First-principles data

1. FeMoAs₂ (space group Pmn2₁, No. 31), under biaxial strain of -4.5% in the (100) plane, other dimensions fixed: DFT-PBE mean nearest-neighbor separation 2.401 Å, shortest Mo–X distance (X in the first shell) 2.389 Å, longest Mo bond length in the first coordination shell 2.522 Å
2. laffittite (AgHgAsS₃), under biaxial strain of -4.5% in the (001) plane, other dimensions fixed: DFT-r2SCAN mean nearest-neighbor separation 2.314 Å, shortest S–X distance (X in the first shell) 2.239 Å, longest S bond length in the first coordination shell 2.852 Å
3. Nb₂TiVO₈ (space group Cm, No. 8), [010] axis strained by +1.5%, remaining dimensions unchanged: DFT-PBEsol mean nearest-neighbor separation 1.901 Å, shortest V–X distance (X in the first shell) 1.859 Å, longest V bond length in the first coordination shell 2.193 Å
4. Cu₂PbO₂ (space group C2/c, No. 15), shear strain of +1.12% between the [001] and [010] directions: DFT-r2SCAN mean nearest-neighbor separation 1.935 Å, shortest Pb–X distance (X in the first shell) 2.276 Å, longest Pb bond length in the first coordination shell 2.494 Å